Computed values

rocksalt barium sulphide (Fm-3m), As_S center, 1 in 16 by PBEsol (remark: doubtful) => net μ_spin per cell 1 μB
B4 magnesium sulphide, As_S center, 6.25% As by PBEsol => net μ_spin per cell 0.999 μB, largest single-site spin moment (m_max) 0.306 μB
Al5P2As2Sb (Imm2), neutral P vacancy (site 2 of 2), 30-atom cell by r²SCAN (remark: doubtful) => net μ_spin per cell 1.009 μB
cadmium(II) sulfide (I-4m2), Mn_Cd center, under +2% of biaxial strain in the (001) plane, 25% Mn by WC => net μ_spin per cell 5 μB, largest single-site spin moment (m_max) 4.264 μB
monoclinic hafnium dioxide (P21/c), Y_Hf center, 25% Y by PBE (remark: doubtful) => net μ_spin per cell 0.228 μB, largest single-site spin moment (m_max) 0.080 μB
ZrSi3O8 (C2), N substituting for O (site 2 of 4), 1 in 16 by PW91 => net μ_spin per cell 1 μB, largest single-site spin moment (m_max) 0.530 μB
Mo3WS4Te4 (P3m1), Re_Mo center (site 1 of 3), 1 in 9 by rVV10 (remark: doubtful: the moment doesn't fit the electron count, so bands are partly filled on this k-mesh) => net μ_spin per cell 0.629 μB, largest single-site spin moment (m_max) 0.172 μB
YSeH (P-6m2), V_Y⁰ center, 24-atom cell by PBEsol (remark: doubtful) => net μ_spin per cell 0.238 μB, largest single-site spin moment (m_max) 0.021 μB
SnGeO4 (Cmmm), N_O center (next to 2 Ge and 1 Sn), 1 in 16 by PBE => net μ_spin per cell 1 μB, largest single-site spin moment (m_max) 0.796 μB
Al4PAs3 (Amm2), P_i⁰ center, 64-atom cell by PBEsol => net μ_spin per cell 1 μB, largest single-site spin moment (m_max) 0.112 μB
Ga4Se3S (P3m1), Si substituting for Ga (site 3 of 4), 25% Si by PBEsol+D3 (remark: doubtful) => net μ_spin per cell 0.106 μB, largest single-site spin moment (m_max) 0.052 μB
Na5Cl4Br (R-3m), H_i⁰ center, 30-atom cell by optB88-vdW => net μ_spin per cell 1 μB, largest single-site spin moment (m_max) 0.307 μB
SnCd2GeO6 (R3), Al_Ge center, 1 in 4 by PBEsol (remark: doubtful) => net μ_spin per cell 0.449 μB, largest single-site spin moment (m_max) 0.027 μB
Mg2PCl (R3m), Te substituting for Cl, 1 in 7 by PBE (remark: doubtful: the moment doesn't fit the electron count, so bands are partly filled on this k-mesh) => net μ_spin per cell 0.556 μB, largest single-site spin moment (m_max) 0.039 μB
α-trisilicon tetranitride, B_Si center (site 2 of 2), 1 in 12 by r²SCANh (remark: doubtful) => net μ_spin per cell 0.000 μB, largest single-site spin moment (m_max) 0.178 μB
lead titanium oxide (P-1), Sb_Pb center, 1 in 8 by PBE0 (remark: doubtful) => net μ_spin per cell 0.000 μB, largest single-site spin moment (m_max) 0.001 μB
Ca2Mg4AsBi3 (P3m1), In_Mg center (site 3 of 4), 8.33% In by LDA (remark: doubtful) => net μ_spin per cell 0.318 μB, largest single-site spin moment (m_max) 0.035 μB
GeSiN2O (Cm), Al_Si center, 25% Al by PBE+D3(BJ) => net μ_spin per cell 0.971 μB, largest single-site spin moment (m_max) 0.184 μB
Ge2SiN4 (Pm), C_N center (site 3 of 8), 1 in 16 by PBEsol => net μ_spin per cell 1 μB, largest single-site spin moment (m_max) 0.409 μB
zirconium titanate (I-4m2), V_O⁰ center (next to 2 Ti and 1 Zr), under +1.6% of biaxial strain in the (001) plane, 30-atom cell by RPBE => net μ_spin per cell 1.998 μB, largest single-site spin moment (m_max) 0.385 μB
CaSrO2 (R-3m), N_O center, 1 in 14 by r²SCAN => net μ_spin per cell 0.999 μB
Zn2MgO3 (Cmc21), N_O center (site 2 of 3), 4.17% N by PBE => net μ_spin per cell 1 μB, largest single-site spin moment (m_max) 0.467 μB
PbBaS2 (R-3m), Sb_S center, 1 in 14 by PBEsol => net μ_spin per cell 0.991 μB, largest single-site spin moment (m_max) 0.186 μB
ZnMnF4 (Cmmm), V_Mn⁰ center, 24-atom cell by PBE+U => net μ_spin per cell 13 μB, largest single-site spin moment (m_max) 4.735 μB
Al2InN3 (Cmc21), C_N center (3-fold site), 16.7% C by RPBE => net μ_spin per cell 1 μB, largest single-site spin moment (m_max) 0.529 μB
boron nitride (F-43m), V_N⁰ center, 32-atom cell by PBE => net μ_spin per cell 1 μB, largest single-site spin moment (m_max) 0.064 μB
Ca2HgCdS4 (P3m1), P_S center (next to 1 Ca and 3 Cd), 6.25% P by WC => net μ_spin per cell 1 μB, largest single-site spin moment (m_max) 0.727 μB
AlGaN2 (Cm), V_N⁰ center (site 4 of 6), 24-atom cell by PBE (remark: doubtful) => net μ_spin per cell 0.190 μB, largest single-site spin moment (m_max) 0.062 μB
ZrHfSi2O8 (I-4m2), V_Zr⁰ center, 48-atom cell by r²SCAN => net μ_spin per cell 4 μB, largest single-site spin moment (m_max) 0.275 μB
RuAl2 (I4/mmm), neutral H interstitial, 27-atom cell by r²SCAN (remark: doubtful) => net μ_spin per cell 0.044 μB, largest single-site spin moment (m_max) 0.018 μB
InNi6As (P4/mmm), In_As⁰ center, 32-atom cell by WC (remark: doubtful) => net μ_spin per cell 0.033 μB
ZnMg3O4 (Pm-3m), Cu_Zn center, 1 in 4 by PBEsol+D3(BJ)+U (remark: doubtful) => net μ_spin per cell 1 μB, largest single-site spin moment (m_max) 0.507 μB